First-principles data

hydroxyl-terminated wurtzite ZnO(0001) with bridging OH at a surface density of 5.6 nm⁻², surface O atom (bonded to Zn, and to Ga of the adsorbate; accepting an H bond from O; 0.6 Å above the adsorbate-free surface's top heavy atom) beside the adsorbed product of the step O-Ga(NMe2)2* + H2O → O-Ga(NMe2)(OH)* + HNMe2 (earlier: Ga(NMe2)3 monomer binds at O-H and loses NMe2 as HNMe2), coverage 0.92 per nm²
functional: r2SCAN+rVV10
remark: the slab has an unscreened polarization field; the product may have lower forms
bond length O-Zn: 1.90 Å
bond length O-Ga (to the adsorbate): 1.78 Å
hydrogen-bond length from H to its acceptor (accepted from O): 1.90 Å